Computed values

Task: estimate the r²SCAN molecular dynamics result for one impact of a neutral 25 eV H atom on rearranged form of amorphous Al2O3 with F (incident along the normal, on a line that passes 1.32 Å from F 0.7 Å above the top and 1.45 Å from Al 0.5 Å below the top, slab at 0 K) (remark: one trajectory, not a mean; a learned potential made the glass).
Answer: final KE of the retained atoms (t = 82 fs) 1.43 eV, ΔE_pot at end of run (82 fs) 1.66 eV and heat carried away to the surrounding material via damping during the entire 82 fs simulation 0.11 eV

Task: estimate the HSE06 result for Mg on Si's site next to Si on C's site in 4H-SiC (P63mc) (4H polytype, charge +3, spin 1/2, on the quasi-cubic site of C and the quasi-cubic site of Si, about Cs symmetry, nucleus: Si with 4 C at 1.88 to 1.93 Å, 2.93 Å from the atom with the most spin) (remark: the isotropic part lacks core polarization).
Answer: ²⁹Si Fermi contact term -20.7 MHz and ²⁹Si dipolar hyperfine coupling T (A∥ = a_iso + 2T) -1.87 MHz

Q: What does r2SCAN give for an O atom (bonded to 3 Ga; 2.58 Å from the defect) at an O vacancy holding one H (charge -1; as H on metal; the missing O was bonded to 3 Ga; nearest metals Ga at 1.4 Å, Ga at 1.5 Å, Ga at 2.6 Å, Ga at 2.8 Å and Ga at 3.4 Å) in Ga2O3 in the amorphous phase (remark: not checked against measurements; a learned potential made the glass; the structure isn't a minimum in HSE06; metals trap two of the electrons; without the cell's charged background, about 0.2 eV higher per unit of positive charge; with the core hole its sign may differ)?
A: The initial-state oxygen 1s core-electron binding energy minus its mean value in the film without defects is -0.15 eV and the O 1s binding energy shift in the initial-state approximation, relative to the same atom without the defect is 0.14 eV.

Q: What does HSE06 give for N on O's site next to Si on Hf's site in HfZrO4 (Pc) (polar orthorhombic phase, Hf and Zr in alternate (001) planes, charge +2, spin 1/2, on the O site with 2 Hf and 2 Zr at a mean 2.19 Å, about C1 symmetry, nucleus: Zr with 6 O at 2.00 to 2.17 Å and 1 N at 2.39 Å, 2.39 Å from the atom with the most spin) (remark: the isotropic part lacks core polarization)?
A: The ⁹¹Zr anisotropic hyperfine coupling constant b (A∥ = a + 2b) is 0.31 MHz.

Q: What does HSE06 on r²SCAN geometries give for an In atom (bonded to 6 O at 2.12 to 2.38 Å) in amorphous indium-gallium oxide (1:2 In:Ga) (defect-free, quenched sample 3) (remark: such values missed their lab check, which had only other elements; a learned potential made the glass; the sign means little, as η is near 1)?
A: The ¹¹⁵In quadrupolar coupling constant C_Q is 150 MHz.

Task: estimate the PBEsol result for the band of the antisymmetric Mo-F stretch of F bonded to Mo (one mode per cell) at the reacting site before the step O-MoF5* + H2O → O-MoF4(OH)* + HF (earlier: MoF6 binds at O-H and loses F as HF) on hydroxyl-terminated monoclinic HfO2(-111) with 2.3 terminal and 2.3 bridged OH per nm² (1.3 nm² cell) (remark: other bonds also changed, which the equation doesn't show).
Answer: mean internuclear distance r of the bonds taking part in the stretch 1.845 Å

Q: What does rev-vdW-DF2//r²SCAN+rVV10 give for the reaction O-H* + Si(OMe)4 + MeNH2 → O-Si(OMe)3* + MeOH + MeNH2 (first ligand exchange) on (101)-oriented alpha-cristobalite SiO2 with a silanol number of 4.9 OH/nm2 (all single silanols) (1.63 nm² cell) (remark: r2SCAN+rVV10 missed its lab check on barriers)?
A: The Ea as the largest rise from a minimum to a saddle point is 0.38 eV, the TS energy relative to isolated reactants is -1.37 eV, the reverse Ea, largest rise from a local minimum to a saddle along the reverse path is 0.77 eV and the overall energy barrier including desorption (largest rise from any state to a subsequent one) is 1.48 eV.

Task: estimate the PBEsol result for Mn on In's site in ZnInGaO4 (R3m) (ordered model, charge +1, 3 unpaired electrons) (remark: its small supercell probably lowers the symmetry).
Answer: Mn-O bond length (2 nearest O atoms) 1.95 Å, stretching force constant between manganese and each of its 2 nearest oxygen atoms 3.4 eV/Å², d(Mn–O) for the 3rd–5th nearest O atoms 1.96 Å, radial force constant per pair for the 3rd to 5th shortest Mn–O distances 3.0 eV/Å², Mn–O distance (6th nearest O atom) 1.98 Å and bond-stretching force constant k between Mn and its 6th closest O atom 2.4 eV/Å²

Task: estimate the HSE06 on r²SCAN geometries result for an O atom (bonded to 1 In, 1 Ga and 2 Zn; 3.69 Å from the defect) at interstitial H (charge -1; as H on metal; nearest metals Zn at 1.6 Å, In at 1.9 Å, Zn at 2.4 Å, Zn at 2.5 Å and Ga at 2.9 Å) in a-InGaZnO (In:Ga:Zn = 2:1:3) (remark: such values missed their lab check; a learned potential made the glass; usually not the lowest form at this charge; the sign means little, as η is near 1).
Answer: ¹⁷O C_Q -3.26 MHz

Task: estimate the r2SCAN result for an In atom (bonded to 5 O; 2.72 Å from the defect) at two interstitial H from a split H2 (charge 0; as one H on metal and a hydroxyl; the metals nearest to either H are Zn at 1.6 Å, Zn at 2.4 Å, Zn at 2.5 Å, In at 2.6 Å and In at 2.7 Å) in amorphous indium-zinc oxide (1:5 In:Zn) (remark: not checked against measurements; a learned potential made the glass; includes a lasting rearrangement of the glass; with the core hole its sign may differ).
Answer: initial-state indium 1s core-electron binding energy minus its mean value in the film without defects 0.11 eV and In 1s binding energy shift in the initial-state approximation, relative to the same atom without the defect 0.27 eV

Q: What does r2SCAN give for WC (P-6m2) (WC-type structure, in shear on (0001) along [2-1-10], other stresses relaxed) (remark: not checked against measurements; approximate; only a few wavevectors were tested)?
A: The σ_true at first loss of stability (elastic instability) is 42.0 GPa and the engineering shear strain at the onset of instability is 16.9 %.

Task: estimate the B3LYP-D4/C-PCM result for the first intermediate in the aqueous cleavage of the Si-N bond of SiF3-NHSiH3 (a cluster model of silicon nitride) by acid hydrolysis with H3O⁺ (2 further explicit waters, etchant at 1 mol/L, associative path; at this point: adduct).
Answer: d(Si–N) for the bond to the leaving group 1.731 Å, length of the new Si-O bond 1.949 Å and angle between the newly formed bond and the leaving-group bond 87 °

Task: estimate the DD-PBE0 + transition-state theory with r²SCAN prefactors result for a-In-Ga-Zn-O (In:Ga:Zn = 1:1:4) containing an H_i defect (156-atom sample no. 4) (remark: a learned potential made the glass; the activation energy is too high, to judge by measurements).
Answer: log₁₀ Dq (cm² s⁻¹), q = +1, at 100 °C -14.6, log₁₀ Dq (cm² s⁻¹), q = +1, at 200 °C -11.9, log₁₀ Dq (cm² s⁻¹), q = +1, at 300 °C -10.1 and log₁₀ Dq (cm² s⁻¹), q = +1, at 400 °C -8.9

Task: estimate the harmonic transition-state theory on RPBE//rev-vdW-DF2 result for SiH2SiH2 fragmentation from the adsorbed state to give 2 SiH2* on Si-terminated, (210)-oriented HfSi (cell edges b < c < a).
Answer: decadic logarithm of the forward rate coefficient in s⁻¹ at 200 °C 3.2, decadic logarithm of the forward rate coefficient in s⁻¹ at 300 °C 5.0, decadic logarithm of the forward rate coefficient in s⁻¹ at 400 °C 6.2 and log10 kb (s⁻¹ per site, unit coverages) at 300 °C 6.8

Task: estimate the LAK on r²SCAN geometries result for an O atom (bonded to 2 In and 1 Ga; 3.92 Å from the defect) at interstitial H (charge +1; as a hydroxyl; nearest metals Ga at 2.3 Å, Ga at 2.4 Å, Ga at 2.7 Å, Ga at 2.8 Å and In at 2.9 Å) in amorphous indium-gallium oxide (1:1 In:Ga) (remark: such values missed their lab check; a learned potential made the glass).
Answer: ¹⁷O C_Q 4.14 MHz

Q: What does HSE06 on r²SCAN geometries give for an In atom (bonded to 7 O at 2.20 to 2.52 Å) in amorphous In-Ga-Zn oxide (In:Ga:Zn = 5:1:6) (defect-free, quenched sample 7) (remark: such values missed their lab check, which had only other elements; a learned potential made the glass)?
A: The ¹¹⁵In quadrupolar coupling constant C_Q is 142 MHz.

Task: estimate the r2SCAN result for an O atom (bonded to 2 In and 2 Zn; 2.64 Å from the defect) at interstitial H (charge -1; as H on metal; nearest metals Zn at 1.7 Å, In at 1.9 Å, Zn at 2.2 Å, In at 2.5 Å and Zn at 2.9 Å) in amorphous indium-zinc oxide (1:3 In:Zn) (remark: such values missed their lab check; a learned potential made the glass; usually not the lowest form at this charge).
Answer: ¹⁷O C_Q -2.43 MHz and electric-field-gradient (EFG) asymmetry η 0.76

Task: estimate the ωB97M-V/SMD//B3LYP-D4 result for the second transition state in the aqueous cleavage of the Si-O bond of Si(OH)2-O in the ring Si(OH)2O(SiH2O)3 (a cluster model of SiO2) by HF2⁻ with NH4⁺ (3 further explicit waters, etchant at 1 mol/L, its parts already together, associative path; at this point: H transfer).
Answer: Si-O Wiberg bond order (bond to the leaving group) 0.40, q_IAO(central Si) 1.91 e and IAO charge on the leaving O -0.92 e

Task: estimate the rev-vdW-DF2 result for EtSH adsorbed on bare TiC(100) (coverage 0.82 per nm², intact) (remark: the same calculation in r2SCAN+rVV10 missed its lab check; at best metastable, as a reacted form is lower in r2SCAN+rVV10).
Answer: binding energy to the surface (negative if bound) -0.78 eV

Task: estimate the r2SCAN result for substitutional Fe on the Al site in cubic RhAl (Pm-3m) (rich limits set by the pure elements or spontaneous vacancies, ignoring other compounds) (remark: not checked against measurements).
Answer: heat of solution of bulk iron at the Rh-rich limit -0.37 eV and heat of solution of bulk iron at the Al-rich limit 1.41 eV

Task: estimate the HSE06 result for substitutional Sb on the La site in A-La2O3 (net spin 0 μB at charge +2 and 1 μB at charge +1, in a metastable form at charge +1) (remark: one charge is never the lowest (negative U)).
Answer: charge-state transition level (1+/2+) referenced to the VBM 3.37 eV and charge-state transition level (1+/2+) under the CBM 1.87 eV

Task: estimate the r²SCAN+rVV10//rev-vdW-DF2 result for N2O(ads) → N2(ads) + O(ads) on MeCp-covered Rh(111) (1.9 MeCp/nm²) (1.57 nm² cell) (remark: the same calculation in rev-vdW-DF2 missed its lab check on clean surfaces' barriers; the slab's lower magnetic state isn't used; the clean surface's cell may differ in width).
Answer: coverage-induced shift of the transition-state energy from its clean-surface value, both relative to the gas phase -0.30 eV

Q: What does PBE0-D3(BJ)/SMD//B3LYP-D4 give for the aqueous cleavage of the Hf-O bond of Hf(OH)3-OHf(OH)3 (a cluster model of HfO2) by HBr (3 further explicit waters, etchant at 1 mol/L, its parts already together, a path on which the metal first binds the new group) (remark: this method missed its lab check; includes the metal's uptake of water; the metal may hold too few waters; forms with a further bridge, which can be much lower, were left out)?
A: The G_rel of the 1st TS (forming Hf–Br bond, 25 °C, zero at separated reactants) is -67.8 kJ/mol.

Task: estimate the rev-vdW-DF2 result for SiF3 on the Si-terminated IrSi(011) surface (axes b < a < c) with a precoverage of 5.1 Cl per nm² (1.57 nm² cell).
Answer: minimum adsorbate–surface Si–Ir distance 2.34 Å and maximum F-Si bond length within the adsorbate 1.61 Å

Q: What does HSE06 on r²SCAN geometries give for a Zn atom (with a share of the trapped electrons; neighbours O at 1.91, 2.16 and 2.23 Å; nearest metal Ga at 2.35 Å; 2.37 Å from the defect) at interstitial H (charge -1; as a hydroxyl; nearest metals Ga at 2.2 Å, Zn at 2.4 Å, Zn at 2.5 Å, Ga at 2.5 Å and Zn at 2.6 Å) in a-InGaZnO (In:Ga:Zn = 1:2:1) (remark: such values missed their lab check; a learned potential made the glass; metals trap two of the electrons, and in HSE06 such forms are almost never as stable as charge +1; includes a lasting rearrangement of the glass)?
A: The nuclear quadrupole coupling constant C_Q of ⁶⁷Zn is -37.2 MHz and the electric-field-gradient (EFG) asymmetry η is 0.36.

Q: What does PBEsol on HSE06 geometries give for substitutional Cd on the Zr site in monoclinic ZrO2 (P21/c) (charge -1, spin 1/2, about C1 symmetry, nucleus: Cd with 7 O at 2.16 to 2.48 Å, part of the defect, 2.48 Å from the atom with the most spin) (remark: this charge is never the stable one; the isotropic part lacks core polarization)?
A: The Fermi contact coupling constant of ¹¹¹Cd is 95.1 MHz and the anisotropic ¹¹¹Cd hyperfine coupling constant b (A∥ = a + 2b) is -13.6 MHz.

Q: What does r²SCAN+rVV10//rev-vdW-DF2 give for SiF4 on Si-terminated Mo3Si(110) with 14.8 preadsorbed Si atoms per nm² (1.35 nm² cell) (remark: the same calculation in rev-vdW-DF2 missed its lab check on clean surfaces; the layer has a lower arrangement that the search missed)?
A: The ΔE_ads (negative for stable adsorption) is -0.30 eV and the adsorption energy penalty vs. the clean surface (positive = weaker binding) is -0.02 eV.

Q: What does HSE06 on r²SCAN geometries give for a Ga atom (with a share of the trapped electrons; neighbours O at 1.87, 1.93 and 2.01 Å; nearest metal In at 2.56 Å; 3.28 Å from the defect) at interstitial H (charge -1; as a hydroxyl; nearest metals In at 2.4 Å, Ga at 2.5 Å, Ga at 2.7 Å, In at 2.8 Å and In at 2.8 Å) in a-InGaZnO (In:Ga:Zn = 1:4:1) (remark: such values missed their lab check; a learned potential made the glass; metals trap two of the electrons, and in HSE06 such forms are almost never as stable as charge +1; includes a lasting rearrangement of the glass)?
A: The nuclear quadrupole coupling constant C_Q of ⁷¹Ga is -31.5 MHz and the electric-field-gradient (EFG) asymmetry η is 0.10.

Task: estimate the PBEsol on r²SCAN geometries result for Ga_Zn at the ISF on the (111) plane in cubic ZnS (F-43m) (charge +1) (remark: not checked against measurements).
Answer: dopant segregation energy at the site closest to the fault plane, taken from the side of the polar fault with the lower dopant energy, negative values meaning segregation is favored 0.006 eV and minimum segregation energy over sites near the planar fault, for the side of the polar fault on which the defect has the lower energy, negative if bound to the fault -0.004 eV

Q: What does optB86b-vdW on r²SCAN geometries give for substitutional Pd on the Mo site in hexagonal MoP (P-6m2) (remark: not checked against measurements)?
A: The solution energy of Pd relative to bulk Pd and bulk Mo is 1.69 eV.

Task: estimate the HSE06-D3(BJ)//r²SCAN+rVV10 result for the reaction ZrH2* + F* + SiH4(g) → ZrH3* + SiH3F(g) at the added Zr atom (originally bonded to 6 F) on β-ZrF4(100) with one additional formula unit of ZrF4 (1.54 nm² cell) (remark: not checked against measurements).
Answer: reaction energy of the ligand's uptake 0.80 eV

Task: estimate the harmonic transition-state theory on optB88-vdW//rev-vdW-DF2 result for the reaction Ru(C6H6)(chd)* → Ru(C6H6)* + chd* on Al-terminated RuAl(100) precovered with 22.3 Ru per nm² (1.61 nm² cell, chd: 1,3-cyclohexadiene) (remark: the same calculation in rev-vdW-DF2 missed its lab check on clean surfaces' barriers; the surface itself rearranges; an adsorbate's ring lies on the surface, and has nearly left its metal; it may split as it lands; the search may have missed a lower arrangement of the layer; no saddle, and the path may rise further; may be too fast, as any rise to the separated fragments isn't counted).
Answer: decadic logarithm of the forward rate coefficient in s⁻¹ at 200 °C -4.6, decadic logarithm of the forward rate coefficient in s⁻¹ at 300 °C -1.4 and decadic logarithm of the forward rate coefficient in s⁻¹ at 400 °C 0.8